Task: estimate the r2SCAN meta-GGA result for Si: the Si(001) surface with 2 Br and 2 Si added, structure 12007f.
Answer: energy relative to the initial configuration -0.43 eV